Computed values

* otherwise H-covered AlN(000-1), reaction C2H5* → C2H5(g) (desorption of a radical) at a surface N atom, H on three top atoms in four, a neighbouring N bears H, 1.00 nm² cell: rev-vdW-DF2//r2SCAN+rVV10 (remark: not checked against measurements) desorption reaction energy 3.65 eV
* HfO2/SiO2 on Si0.75Ge0.25(001) strained to Si, added F atom (bonded to 1 Si at 1.61 Å; 0.7 Å into the amorphous SiO2 from the Si0.75Ge0.25/SiO2 interface at the channel's lower face) at a Si dangling bond (backed by two Ge and one Si) with added F (charge 0; at the Si0.75Ge0.25/SiO2 interface at the channel's lower face) in a stack: PBEsol ΔSCF on HSE06 geometries (remark: atoms' shifts narrowly missed their lab check; one small model of the interface; the alloy is an ordered stand-in) fluorine 1s core-electron binding energy (ref. Si0.75Ge0.25 VBM, single-line experimental calibration) 685.81 eV
* cubic diamond (C), Mg-vacancy complex, charge -1, spin 3/2, about C2h symmetry, nucleus: Mg with 6 C at 2.06 to 2.09 Å, part of the defect, 2.08 Å from the atom with the most spin: PBEsol on HSE06 geometries (remark: the ground state is unsure; not a gapped ground state in this method) ²⁵Mg quadrupolar coupling constant C_Q 23.0 MHz, net spin within the atom's Voronoi cell 0.128 electrons
* [Nb(O2)3(H2O)2]⁻ dissolved in water, roughly dodecahedral, singlet, ligand bound by 6 O; ligand, in any protonation state: peroxide: B3LYP-D4/C-PCM with 12 explicit outer waters mean niobium–ligand oxygen bond length 2.009 Å, average Nb–O distance to the coordinated water molecules 2.220 Å, n_HB donated to outer-shell waters 4, no. of H-bonds accepted from outer H₂O 8
* a-InZnO (In:Zn = 1:3), O atom (bonded to 2 In and 2 Zn; 2.53 Å from the defect) at an O vacancy with one H 3.4 Å away (charge -1; as H on metal; the missing O was bonded to 3 In and 1 Zn; the metals nearest to the vacant site are In at 1.7 Å, Zn at 2.0 Å, Zn at 2.2 Å, Zn at 2.7 Å and Zn at 3.0 Å): HSE06 on r2SCAN geometries (remark: such values missed their lab check; a learned potential made the glass; it may ionize in a larger cell; metals trap two of the electrons, and in HSE06 such forms are almost never as stable as charge +1) ¹⁷O quadrupolar coupling constant C_Q -2.98 MHz
* a-InZnO (In:Zn = 1:2), O atom (bonded to 3 In; 3.59 Å from the defect) at an O vacancy (charge 0; the missing O was bonded to 2 In and 2 Zn; nearest metals In at 1.5 Å, Zn at 1.9 Å, Zn at 2.4 Å, In at 2.5 Å and Zn at 2.9 Å): r²SCAN (remark: not checked against measurements; a learned potential made the glass; includes a lasting rearrangement of the glass; with the core hole its sign may differ) initial-state chemical shift of the O 1s binding energy from its mean in the defect-free film -0.39 eV, initial-state O 1s core-level binding energy shift relative to the same atom in the defect-free structure 0.09 eV
* interstitial hydrogen in amorphous indium silicon oxide (In:Si = 5:1), mean over samples: DD-PBE0 + transition-state theory with r2SCAN prefactors (remark: a learned potential made the glass; the activation energy is too high, to judge by measurements on In-Ga-Zn oxides) Arrhenius E_a of defect diffusivity D, charge +1, 100–400 °C 1.32 eV
* clean Y2O3(111) slab with the bixbyite structure, ligand transfer O* + Hhfac → O-H* + hfac*, which hands hfac to a top Y atom (originally bonded to 5 O), 1.94 nm² cell: rev-vdW-DF2//r2SCAN+rVV10 (remark: not checked against measurements) energy of the product relative to the separated reactants -2.99 eV, reaction energy for the most stable surface form found, from separated reactants to product -3.17 eV
* S substituting for Si at the coincidence interface of C54 TiSi2(001) with N-terminated wurtzite AlN(000-1), one solute atom per 0.79 nm², matched at 4:9 surface cells, rotated by 0.1°, AlN strained by 2.5% and 1.9%, with a the shortest axis and c the longest: r²SCAN (remark: this method missed its lab check; an idealized interface, with no sites tried inside the AlN; may depend strongly on the coverage; the conductor would break within itself first; the fracture surfaces are metastable) change in Griffith work of interfacial separation per solute atom (Rice-Wang, negative if embrittling), solute on the TiSi2 fracture surface -1.57 eV, change in ideal work of separation per unit area on solute segregation, solute remaining on the TiSi2 surface -0.32 J m⁻²
* pristine Pt(111), W atom (in Cl3W; bonded to 3 Cl, and to 3 Pt of the surface) of the adsorbed product of the step WCl4* → WCl3* + Cl* (earlier: WCl5 dissociates at its bond to Cl), coverage 0.94 per nm²: r2SCAN+rVV10 (remark: the program warned about the relaxation's electronic state; the product may have lower forms) internuclear distance of the tungsten-chlorine bond 2.27 Å, length of the W-Pt bond to the substrate 2.55 Å, height h above the top non-H atom of the adsorbate-free slab 2.1 Å
* hydroxylated α-Al2O3(0001), with 15.3 bridging OH per nm², band of the bend of OH bonded to two Al (the 3rd highest in wavenumber of 3 such; 4 modes per cell) at the reacting site after the step O-H* + O-MoF5* → (O)2MoF4* + HF (earlier: MoF6 binds at O-H and loses F as HF), 1.4 nm² cell: r2SCAN+rVV10 (remark: such values missed their lab check in r2SCAN+rVV10; the product may have lower forms) ω_harm (lowest mode of the band) 803 cm^-1, max. harmonic freq. in the band 836 cm^-1
* MgZnO2 (Pmc21) with Mo on 6.25% of the Zn sites (1.3×10²¹ cm⁻³), ordered alloy, periodic array of neutral dopants, at the undoped r2SCAN lattice, site symmetry 1, no spin-orbit coupling: TASK on r2SCAN geometries (remark: not checked against measurements; another form is close in energy, and other methods may prefer it) calculated centroid of the lowest majority-spin Mo-d-derived gap state relative to E_VBM 2.05 eV, calculated bottom of the lowest majority-spin Mo d level in the gap (above the valence band edge) 2.05 eV, calculated lowest majority-spin Mo d defect level in the band gap, top relative to the VBM 2.05 eV, filling of the lowest in-gap Mo d level (majority spin) 100 %, share on Mo of the lowest majority-spin Mo d level in the gap 80 %
* regular Si atom (as a self-trapping site) near the interface of nitrided SiO2 on Si(001), 2.8 Å into the amorphous SiO2 from interface 1, at a site bonded to 2 N + 2 O, Fermi level at the VBM of Si: r²SCAN (remark: one site in one model; not checked against measurements) E_form in charge state q = 0, referenced to the as-built neutral configuration 0.00 eV
* zinc blende SiC, complex formed by a B substitutional on C and a N substitutional on C, 3C polytype, charge +1, spin 1/2, about Cs symmetry, nucleus: Si with 3 C at 1.89 Å and 1 B at 1.94 Å, 1.94 Å from the atom with the most spin: HSE06 net spin within the atom's Voronoi cell 0.001 electrons, spin-up minus spin-down s occupation in the atom's PAW sphere -0.002 electrons, p-projected spin magnetization within the atom's PAW sphere -0.006 electrons, N_d↑ − N_d↓ in the atom's PAW sphere 0.006 electrons
* reaction cyclo[CH(SiI)CHCHCHCH]* → cyclo[CH(Si)CHCHCHCH]* + I* on Si-terminated Mo5Si3(110): r2SCAN+rVV10//rev-vdW-DF2 (remark: not checked against measurements; a bond is so stretched that an adsorbate may be little more than its pieces) energy of reaction with all species adsorbed separately -0.38 eV
* parallel WSi2N4 bilayer sliding from AbBcBbA BcCaCcB to AbBcBbA CaAbAaC stacking, under a vertical pressure of 4 GPa, sites lettered from the bottom, anions in capitals: rev-vdW-DF2 (remark: not checked against measurements; this method probably binds layers somewhat too strongly) potential energy barrier for sliding one layer over the other 25.67 meV per unit cell, sliding energy barrier per unit area 3.503 meV/Å^2
* Ni (Fm-3m), Si migration by the vacancy mechanism, path: the lowest for long-range travel, on Ni's site, paired with a vacancy of Ni: RPBE (remark: a rival form or path lies close; this method missed its lab check) lowest eigenvalue of the saddle-point elastic dipole tensor relative to the orientation-averaged ground state (positive for lattice expansion) -0.7 eV, ΔP_2 (ΔP_1 ≤ ΔP_2 ≤ ΔP_3), principal values of the saddle-point elastic dipole minus the orientation-averaged ground-state dipole, positive = expansive 0.2 eV, largest eigenvalue of ΔP_ij = P_ij(saddle) − ⟨P_ij(ground state)⟩ averaged over orientations (positive for lattice expansion) 6.8 eV
* alpha-cristobalite SiO2 (101) surface carrying 4.9 × 10¹⁴ single silanols/cm², band of the symmetric C-H stretch of CH3 bonded to N (mixed with the C-H stretch of CH3 bonded to N; 6 modes per cell) at the reacting site after the step Hf-O-H* + Hf(NMe2)4 → Hf-O-Hf(NMe2)3* + HNMe2 (earlier: HfCl4 binds at O-H and loses Cl as HCl, then H2O replaces the grafted group's Cl with OH, releasing HCl (three times)), 1.6 nm² cell: r2SCAN+rVV10 (remark: the product may have lower forms) bond length averaged over the stretching bonds 1.101 Å, bond-parallel Cartesian force constant k_∥ between the two bonded atoms 27.3 eV/Å²
* W(110) slab with a p(2×1) array of O adatoms in threefold-coordinated hollows (½ monolayer), surface W atom (bonded to O and 10 W, and to F of the adsorbate; 1.2 Å below the adsorbate-free surface's top heavy atom; one of 3 alike) beside reacted MoF6 (split into F5Mo (on O and W) and F (on W)), coverage 0.88 per nm²: r2SCAN ΔSCF on r2SCAN+rVV10 geometries (remark: its lab check passed, but had no case like this; other products may be lower) W 4f7/2 core-level binding energy (CLBE, Fermi-level reference, aligned to one measured peak) 31.75 eV, W 4f7/2 chemical shift referenced to the substrate's own W 4f7/2 line 0.36 eV, initial-state contribution to the W 4f7/2 core-level shift relative to the substrate peak 0.50 eV, W 4f7/2 core-level shift from the substrate line (final-state part only) -0.14 eV
* rock salt PbSe, interstitial As, with the pure elements as reservoirs: r2SCAN+rVV10 with HSE06 band edges (remark: a lower state may be missing; not checked against measurements) ΔH_f (E_F = E_VBM + E_g/2) 2.61 eV, thermodynamically stable charge state at E_F = E_VBM + E_g/2 1 e
* a-GaZnO (Ga:Zn = 5:1), O atom (bonded to 3 Ga; 3.43 Å from the defect) at interstitial H (charge -1; as a hydroxyl; nearest metals Ga at 2.4 Å, Zn at 2.5 Å, Zn at 2.5 Å, Ga at 2.6 Å and Ga at 2.7 Å): r²SCAN (remark: such values missed their lab check; a learned potential made the glass; metals trap two of the electrons; includes a lasting rearrangement of the glass) ¹⁷O quadrupolar coupling constant C_Q 4.81 MHz, electric field gradient asymmetry parameter 0.31
* ferroelectric Pca2_1 Hf0.5Zr0.5O2(001) film sandwiched between N-terminated TiN(111) electrodes under short-circuit conditions, 8 cation planes thick, ordered alloy, rock-salt TiN strained to fit the film, abrupt single-domain model, polarization counted from cubic fluorite, with 1/2 O removed for each outermost cation at its top interface, polarized away from the top interface, planes counted from the interface that the polarization points away from: r2SCAN+rVV10 (remark: not checked against measurements) DOS at the Fermi level in cation layer 7 0.00067 per eV per cation, DOS at the Fermi level in cation layer 8 0.0092 per eV per cation
* bilayer of GaSe-type GaInSe2 (Se-Ga-In-Se from the bottom) on SnSe2 midway between AbC AbbA and AbC BccB stacking, sites lettered from the bottom, anions in capitals, strained to a common lattice: LDA (remark: not checked against measurements) energy relative to AbC AbbA stacking 27.24 meV per unit cell, interlayer separation measured between the facing planes of atoms 3.054 Å, out-of-plane potential difference (top minus bottom, in vacuum) -137.9 mV
* the gas-phase protolysis MoO2I2 + HN(CH3)2 → MoO2(N(CH3)2)I + HI: ωB97M-V//ωB97X-D3(BJ) (remark: this method missed its lab check on transition metals' reaction enthalpies) enthalpy change from reactants to products at 298 K 4.2 kJ/mol, ΔG_rxn (100 °C, 1 bar) 10.9 kJ/mol, ΔG_rxn (200 °C, 1 bar) 12.8 kJ/mol, ΔG_rxn (300 °C, 1 bar) 14.5 kJ/mol, ΔG_rxn (400 °C, 1 bar) 16.1 kJ/mol